compound; symmetry; system; method; remark; result
anatase TiO₂; -; uniaxial [100] strain of -1.5%; HSE06+BSE; -; median energy of optical excitations 5.930 eV
Mo₃MnIn₂C₂; P3m1; -; r2SCAN meta-GGA; -; "calculated density 8.613 g/cc; mean NN distance 2.305 Å; lattice parameter a 3.113 Å; c lattice constant 13.70 Å; avg. 1NN shell distance (In site) 3.108 Å"
HfTiNi₂Si₂; Amm2; biaxially strained by +3% in the (001) plane, cell otherwise fixed; r2SCAN meta-GGA; -; "mean NN distance 2.514 Å; min. Ti–1NN distance 2.413 Å; maximum first-shell Ti–neighbour separation r_max 2.738 Å"
CdZn₃O₄; P4̄m2; -0.75% (001) biaxial strain; HSE06 hybrid DFT; -; "reflectance R at λ = 589 nm 13.64 %; real refractive index (589 nm) 2.103; imaginary refractive index (589 nm) 0.334; real refractive index (193 nm) 1.867; imaginary refractive index (193 nm) 0.355"
Hg₄SSe₂Te; I4̄2m; -; DFT (PBEsol); -; mean atomic volume 29.4 Å³/atom
MgCoCuZn; Pmmm; -; SevenNet-l3i5 (machine-learned potential); -; lowest optical-branch frequency at the BZ center (negative for an imaginary mode) 110.2 cm⁻¹
Mo₂WVSe₅Te₃; Pm; P = 6 GPa; r²SCAN+D3(BJ); doubtful: the average over energy may be far from the value at the Fermi level itself, and can even change the other way; density of states within about 0.4 eV of the Fermi energy 0.317 states/eV per atom
SrHg₃Ga; I4mm; -; HSE06 hybrid DFT; -; theoretical bandgap 0.00 eV
Ti2PtAl3; R-3m; -; HSEsol+SOC; -; theoretical bandgap 0.00 eV
Sr2Cu2Al; R-3m; +2.4% biaxial strain in the (0001) plane, other dimensions held; DFT-LDA; -; density of states within about 0.2 eV of the Fermi energy 0.672 states/eV per atom
Cd₄ZnSTe₄; R3m; -; HISS; -; mean atomic volume 31.4 Å³/atom
Sc₃TeS₂; P3̄m1; -; vdW-DF; -; density of states within about 0.4 eV of the Fermi energy 0.618 states/eV per atom
Fe₄CoNi₁₅; P4/mmm; uniaxial [110] strain of -3%; DFT (PBEsol); doubtful; "density of states within about 0.4 eV of the Fermi energy 0.988 states/eV per atom; spin polarisation in the vicinity of the Fermi level -63.16 %; energy relative to the unstrained structure 9.799 meV per atom"
CoPd₇; Fm3̄m; -; DFT (PBEsol); -; "density of states within about 0.2 eV of the Fermi energy 1.698 states/eV per atom; spin polarisation in the vicinity of the Fermi level -45.55 %; G_VRH 70.59 GPa; isotropic Young's modulus in the Voigt–Reuss–Hill (VRH) scheme 189.9 GPa; stiffness matrix element C11 260.6 GPa; stiffness matrix element C12 176.7 GPa"
TiSnPtS6; P3m1; -; ωB97X; -; theoretical bandgap 5.24 eV
CaSn₃Zn₂O₆; Cmm2; -; rev-vdW-DF2; -; formation energy from the elements -1.55 eV/atom